First-principles data

amorphous Al2O3 with 7.2 OH per nm², MoOCl4 adsorbed on a full inhibitor layer of ethanol (bound by EtOH + OH* → C2H5O* + H2O; 5.4 per nm²), less one molecule per cell,, 1.11 nm² cell by rev-vdW-DF2//r2SCAN+rVV10 (remark: not checked against measurements; one patch of a glass that a learned potential made; the slab has a lower form) => molecular adsorption energy (negative if bound) -0.78 eV
NH2/NH-terminated amorphous Si3N4 (4.3 NH2/nm², 4.3 NH/nm²), PCl3 adsorbed, 1.16 nm² periodic slab model by HSE06-D3(BJ)//r2SCAN+rVV10 (remark: not checked against measurements; one patch of a glass that a learned potential made; the adsorbed molecule has a nearly broken bond; the slab has a lower form) => molecular adsorption energy (negative if bound) -1.06 eV
methylated amorphous SiO2 with 2.8 Si-CH3/nm² and 1.4 OH/nm² (model of SiOCH), (dimethylamino)dimethyl(octyl)silane adsorbed, 2.90 nm² periodic slab model by HSE06-D3(BJ)//r2SCAN+rVV10 (remark: not checked against measurements; one patch of a glass that a learned potential made; the slab may have a lower form) => molecular adsorption energy (negative if bound) -1.21 eV
bare Mo(110) surface, bis(ethylbenzene)molybdenum adsorbed on a full inhibitor layer of aniline (bound by aniline → C6H6N* + ½ H2; 2.6 per nm²), 1.54 nm² periodic slab model by optB88-vdW//r2SCAN+rVV10 (remark: not checked against measurements; a structure isn't fully relaxed) => molecular adsorption energy (negative if bound) -1.10 eV
bare TiN(100), WF6 adsorbed on a full inhibitor layer of butanethiol (bound by BuSH → C4H9S* + ½ H2; 5.6 per nm²), less one molecule per cell,, 1.78 nm² cell by r2SCAN+rVV10 (remark: not checked against measurements; it binds more strongly between the inhibitors; the reference layer relaxed to a lower form) => molecular adsorption energy (negative if bound) -0.61 eV
bare W(110) surface, trichloro(cyclopentadienyl)hafnium adsorbed, 1.13 nm² periodic slab model by rev-vdW-DF2//r2SCAN+rVV10 (remark: this method missed its lab check on desorption; the adsorbed molecule has a nearly broken bond) => molecular adsorption energy (negative if bound) -2.86 eV
bare Ru(0001), MoCl5 adsorbed on a full inhibitor layer of pyridine (bound by pyridine → pyridine*; 2.5 per nm²), less one molecule per cell,, 1.57 nm² cell by rev-vdW-DF2//r2SCAN+rVV10 (remark: not checked against measurements) => molecular adsorption energy (negative if bound) -5.21 eV
bare Cu(111) surface, bis(ethylcyclopentadienyl)ruthenium adsorbed on a full inhibitor layer of hexanethiol (bound by HexSH → C6H13S* + ½ H2; 6.1 per nm²), less one molecule per cell,, 1.48 nm² periodic slab model by r2SCAN+rVV10 (remark: not checked against measurements) => molecular adsorption energy (negative if bound) -0.67 eV
a-HfO2 (6.7 OH/nm²), tetrakis(ethylmethylamido)hafnium adsorbed on a full inhibitor layer of acetic acid (bound by AcOH + OH* → C2H3O2* + H2O; 6.7 per nm²), less one molecule per cell,, 1.19 nm² periodic slab model by HSE06-D3(BJ)//r2SCAN+rVV10 (remark: not checked against measurements; crowded by its periodic images; one patch of a glass that a learned potential made) => molecular adsorption energy (negative if bound) -0.86 eV